DFT results

Within PET-OMat-S (machine-learned potential), Ti₂ZnGa in P4/mmm (+3.6% biaxial strain in the (001) plane, other dimensions held) is found to have an energy relative to the unstrained cell of 26.39 meV/atom and a mean in-plane stress, positive in tension of 7.091 GPa.
potassium tetrachloroplumbate(II) (K₂PbCl₄) in C2/m (+1.6% biaxial strain in the (001) plane, other dimensions held) was studied in PBEsol, where its energy relative to the unstrained cell equals 0.980 meV/atom and its mean in-plane stress, positive in tension equals 0.569 GPa.
Within PET-OMAD-S (machine-learned potential), Cr3Si-type trimolybdenum silicide (-3% biaxial strain in the (001) plane) is found to have an energy relative to the unstrained cell of 47.55 meV/atom and a mean in-plane stress, positive in tension of -18.69 GPa.
Within rev-vdW-DF2, gamma-selenium dioxide in Pmc2₁ (-3% biaxial strain in the (001) plane, other dimensions held) is found to have an energy relative to the unstrained cell of 9.364 meV/atom and a mean in-plane stress, positive in tension of -3.369 GPa.
Within MACE-MPA-0 (machine-learned potential), ScAg₃As₂O₈ in C2/m (+2.4% biaxial strain in the (100) plane) is found to have an energy relative to the unstrained cell of 5.122 meV/atom and a mean in-plane stress, positive in tension of 2.349 GPa.
WRu2Ni3Al4 in P4mm (+2% uniaxial strain along [110]) was studied in PET-OMat-S (machine-learned potential), where its energy relative to the unstrained cell equals 3.441 meV/atom and its uniaxial stress, positive in tension equals 4.348 GPa.
Within PBEsol, LaTeSe₂O in P4/nmm (+1.5% biaxial strain in the (001) plane) (remark: doubtful) is found to have an energy relative to the unstrained cell of 5.417 meV/atom.
Within PBEsol, AgInGa₅ in P4/mmm (+2.4% biaxial strain in the (110) plane) (remark: doubtful) is found to have an energy relative to the unstrained cell of -0.174 meV/atom.
germanium carbide (GeC) in P6₃/mmc (-3.6% uniaxial strain along [0001], other dimensions held) was studied in r2SCAN+rVV10, where its energy relative to the unstrained cell equals 2.470 meV/atom and its uniaxial stress, positive in tension equals -1.298 GPa.
Within vdW-DF2, rhombohedral Ba₂BiSbO₆ (+0.5% biaxial strain in the (0001) plane) is found to have an energy relative to the unstrained cell of 0.442 meV/atom and a mean in-plane stress, positive in tension of 1.030 GPa.
RuZr₅N₅ in C2/m (+3% uniaxial strain along [100]) was studied in SevenNet-l3i5 (machine-learned potential), where its energy relative to the unstrained cell equals 7.275 meV/atom and its uniaxial stress, positive in tension equals 4.972 GPa.
Ba₂MgS₂Br₂ in I4/mmm (+3.6% biaxial strain in the (001) plane, other dimensions held) was studied in r2SCAN+D4 (remark: doubtful: the reference from which the result counts may be unsound), where its energy relative to the unstrained cell equals 18.43 meV/atom.
Within PBEsol, Al2Ti2O7 in C2/c (+2.25% uniaxial strain along [001], other dimensions held) is found to have an energy relative to the unstrained cell of 3.620 meV/atom and a uniaxial stress, positive in tension of 4.467 GPa.
Within r2SCAN, LaTiNO₂ in I2₁2₁2₁ (+3% biaxial strain in the (001) plane, other dimensions held) is found to have an energy relative to the unstrained cell of 29.93 meV/atom and a mean in-plane stress, positive in tension of 12.45 GPa.
Within r2SCAN, Heusler VFe₂Al (+1% biaxial strain in the (001) plane) is found to have an energy relative to the unstrained cell of 3.523 meV/atom and a mean in-plane stress, positive in tension of 4.999 GPa.
2H delafossite copper aluminum oxide (+2.4% uniaxial strain along [11-20]) was studied in PET-OMat-S (machine-learned potential), where its energy relative to the unstrained cell equals 4.306 meV/atom and its uniaxial stress, positive in tension equals 5.525 GPa.
Fe5Al3 in Im-3m (+1% biaxial strain in the (001) plane) was studied in MEAM (force field), where its energy relative to the unstrained cell equals 1.225 meV/atom and its mean in-plane stress, positive in tension equals 1.608 GPa.
Within PET-MAD-S 1.6+D3(BJ) (machine-learned potential), antimony selenoiodide (SbSeI) in Pnma (+1.5% biaxial strain in the (001) plane) is found to have an energy relative to the unstrained cell of 1.561 meV/atom and a mean in-plane stress, positive in tension of 0.511 GPa.
Rb₂Ag₂HfTe₄ in C2/m (+2% biaxial strain in the (001) plane) was studied in r2SCAN, where its energy relative to the unstrained cell equals 5.056 meV/atom and its mean in-plane stress, positive in tension equals 1.251 GPa.
Within r2SCAN+SOC, NaAu₃ZrTe₄ in P4̄2m (-2.4% biaxial strain in the (100) plane) is found to have an energy relative to the unstrained cell of 6.917 meV/atom and a mean in-plane stress, positive in tension of -1.543 GPa.
Within PET-OMat-S (machine-learned potential), CoPt3 in Pm-3m (-0.5% uniaxial strain along [001]) is found to have an energy relative to the unstrained cell of 0.176 meV/atom and a uniaxial stress, positive in tension of -0.783 GPa.
Within GAM, chalcopyrite CuInSe2 in I-42d (+3.6% shear strain between [001] and [100]) is found to have an energy relative to the unstrained cell of 3.066 meV/atom and a shear stress of 1.003 GPa.
Sn3Pb3S2Te4 in Pm (+1% uniaxial strain along [100]) was studied in PET-OMat-S (machine-learned potential), where its energy relative to the unstrained cell equals 0.294 meV/atom and its uniaxial stress, positive in tension equals 0.304 GPa.
B1 indium phosphide (+1.6% uniaxial strain along [110]) was studied in GFN1-xTB (tight binding), where its energy relative to the unstrained cell equals 1.210 meV/atom and its uniaxial stress, positive in tension equals 1.228 GPa.
Within EAM (force field), Ni12AlAgCu2 in P-1 (+1.5% biaxial strain in the (010) plane) is found to have an energy relative to the unstrained cell of 2.868 meV/atom and a mean in-plane stress, positive in tension of 2.477 GPa.
Within optB86b-vdW, ordered GeS₀.₅Te₀.₅ in R3m (+0.75% biaxial strain in the (0001) plane) is found to have an energy relative to the unstrained cell of 0.796 meV/atom and a mean in-plane stress, positive in tension of 0.723 GPa.
ordered Ge₀.₈₇₅Si₀.₁₂₅ in Cm (+2.25% uniaxial strain along [100], other dimensions held) was studied in GFN1-xTB (tight binding), where its energy relative to the unstrained cell equals 4.394 meV/atom and its uniaxial stress, positive in tension equals 2.502 GPa.
Within SevenNet-l3i5 (machine-learned potential), Cu₄InGaAl₂S₈ in Amm2 (+2% uniaxial strain along [100], other dimensions held) is found to have an energy relative to the unstrained cell of 2.967 meV/atom and a uniaxial stress, positive in tension of 2.413 GPa.
atokite (Pd₃Sn) (-1.5% biaxial strain in the (111) plane) was studied in r2SCAN, where its energy relative to the unstrained cell equals 6.880 meV/atom and its mean in-plane stress, positive in tension equals -4.761 GPa.
Within PET-OMat-S (machine-learned potential), PtAg in R3̄m (+1% biaxial strain in the (0001) plane) is found to have an energy relative to the unstrained cell of 2.660 meV/atom and a mean in-plane stress, positive in tension of 2.527 GPa.
Within r2SCAN, Nb₁₅V in Cmmm (+4.5% shear strain between [001] and [100]) (remark: doubtful) is found to have an energy relative to the unstrained cell of 2.068 meV/atom.
Within PET-OMat-S (machine-learned potential), FeNi₅ in P4/mmm (+3% biaxial strain in the (001) plane, other dimensions held) is found to have an energy relative to the unstrained cell of 22.85 meV/atom and a mean in-plane stress, positive in tension of 10.54 GPa.